Compound; Space group; Case; Theory; Remark; Result; lab value
ordered Rb0.5Na0.5MgP; No. 99; -; GGA-PBEsol; -; "directional harmonic mean hole mass ⟨1/m_h*⟩⁻¹ 0.701 mₑ; Hill-averaged shear modulus G_H 15.93 GPa; Hill Young's modulus E_H 39.47 GPa; elastic constant C11 77.29 GPa; elastic constant C12 6.76 GPa"; -
ScRhNiLi; F-43m; on the lattice of ScRhNiZn; GGA-PBEsol; without LO-TO splitting; top zone-centre optical mode 415 cm^-1; -
intermetallic Ta2NbMo3; No. 166; -; OFR2; -; DOS near E_F (about ±0.2 eV) 0.698 states/eV per atom; -
AgAuBr2Cl2; No. 2; (001) plane strained biaxially by -3%; PET-MAD-S 1.6+D3(BJ) (machine-learned potential); -; lowest zone-centre optic mode frequency (negative when imaginary) 28.59 cm^-1; -
RbY2InS4 (rubidium yttrium indium sulfide); No. 187; +2% equibiaxial strain in (11-20), other strain components zero; HSE; -; computed minimum direct band gap 3.058 eV; -
Ti2P (titanium phosphide); No. 189; -; revTPSS; -; V/N 14.5 A^3/atom; -
intermetallic NbIrCuAl; No. 216; -; LDA; -; "Hill-averaged shear modulus G_H 31.39 GPa; Hill Young's modulus E_H 90.01 GPa; elastic constant C11 232.6 GPa; elastic constant C12 223.2 GPa; elastic constant C44 83.39 GPa; ν (Hill average) 0.434"; -
CsEuS2; P63/mmc; -; r²SCAN; -; lowest zone-centre optic mode frequency (negative when imaginary) 35.65 cm^-1; -
LiCrSe2 (lithium chromium selenide); No. 160; -; mTASK; -; "directional harmonic mean hole mass ⟨1/m_h*⟩⁻¹ 0.807 mₑ; maximum local spin moment 3.535 μ_B"; -
Cd2MnSe3 (cadmium manganese selenide); No. 186; fixed Cd2MnS3 cell; HSE; -; magnetic moment per atom 0.83 Bohr magnetons per atom; -
TaNbSn; I4mm; -; GGA-PBEsol; -; bulk resistivity at room temperature 21.9 μΩ·cm; -
B2PSb; No. 160; (11-20) plane strained biaxially by +4.5%; PBEsol on HSE06 bands+SOC; doubtful; "isotropically averaged hole mobility (T = 300 K) 1862 cm²/Vs; mean in-plane hole mobility at 300 K (plane of strain) 1075 cm²/Vs; component of the hole mobility tensor normal to the strained plane at 300 K 3436 cm²/Vs"; -
Ca6Te2S3Se; No. 5; fixed Sr6Te2S3Se cell; r2SCAN+D4; -; "mean clamped-ion dielectric constant 4.859; polarization-averaged long-wavelength refractive index 2.204"; -
HfGeO4; I41/a; -1.2% biaxial strain in the (001) plane; GGA-PBEsol; -; "lowest zone-centre optic mode frequency (negative when imaginary) 140.0 cm^-1; mean clamped-ion dielectric constant 4.722; polarization-averaged long-wavelength refractive index 2.173; optical birefringence (extraordinary minus ordinary) -0.053"; -
Cu2CdHfSe2Te2; Fmm2; -; r²SCAN; -; V/N 27.1 A^3/atom; -
ordered Hf0.5Zr0.5B2; No. 47; -; HSE; -; computed electronic band gap 0.00 eV; -
InGa2N3 (indium gallium nitride); No. 119; uniaxial strain ∥ [001]: +3%; DD-RSH-CAM; doubtful: the k-mesh, or the interpolation on it, may be too coarse; computed electronic band gap 1.64 eV; -
In6SbAs5; Cm; -; r²SCAN; -; enthalpy of formation -0.22 eV/atom; -
La2Co2AlSi (lanthanum cobalt aluminum silicide); No. 99; -; r²SCAN; -; V/N 20.7 A^3/atom; -
CsRbPb2STe2; No. 8; -; rMS-RPBEl; -; computed minimum direct band gap 1.528 eV; -
ordered AlP0.5As0.5; No. 166; (0001) plane strained biaxially by +1.6%; rVV10; -; DOS near E_F (about ±0.2 eV) 0.355 states/eV per atom; -
CuSbSn; P4/nmm; -; LDA; -; computed electronic band gap 0.00 eV; -
TiRh2Ge2 (titanium rhodium germanide); No. 139; (001) plane strained biaxially by +3%; PET-OMat-S (machine-learned potential); without LO-TO splitting; top zone-centre optical mode 313 cm^-1; -
GaAlN2; Pmm2; -; r²SCAN; -; total (electronic + ionic) dielectric constant 8.9; -
ordered LiInS1.5Se0.5; No. 5; -; PET-MAD-S 1.6 (machine-learned potential); -; bulk modulus B 39 GPa; -
HfGaGe; Imma; -; HSE; -; enthalpy of formation -0.12 eV/atom; -
Hg2Zn4TeSSe4; No. 5; shear strain of +3.6% between the [100] and [010] directions; HSE; -; computed electronic band gap 1.24 eV; -
MgBe5S2Te4; No. 156; -; r²SCAN; -; enthalpy of formation -0.65 eV/atom; -
intermetallic CuIn4; No. 221; -; SCAN; -; computed electronic band gap 0.00 eV; -
intermetallic Ti2ZnGa5; No. 65; -; GGA-PBEsol; -; V/N 15.2 A^3/atom; -
R-Nb2O5; C2/m; -3% uniaxial strain along [001], other dimensions held; HSE; -; "computed minimum direct band gap 4.389 eV; total energy per atom referenced to zero strain 10.56 meV/atom; uniaxial stress σ (positive in tension) -9.062 GPa"; unstrained Nb2O5 (orthorhombic, Pbam): band gap = 3.5 eV
ordered Ba0.5Sr0.5CuGa; No. 164; -; SCAN+rVV10; -; V/N 24.7 A^3/atom; -